Computed values

At the r2SCAN+rVV10 level, a surface Cu atom (bonded to H and 9 Cu; level with the adsorbate-free surface's top heavy atom; one of 2 alike) beside the adsorbed product of the step OH* → O* + H* (earlier: OH is adsorbed alone) on clean Cu(111) surface (coverage 1.14 per nm²) (remark: the product may have lower forms) shows a bond length Cu-H of 1.71 Å, a shortest bond length Cu-Cu of 2.47 Å and a longest bond length Cu-Cu of 2.55 Å.